DFT results

* WC (tungsten carbide) (Cmcm, #63), with the lattice vectors of WB: HSE06 density of electronic states g(E) within roughly 0.2 eV on either side of the Fermi level 0.312 states/eV per atom, average band velocity magnitude at E_F 7.823 10⁵ m/s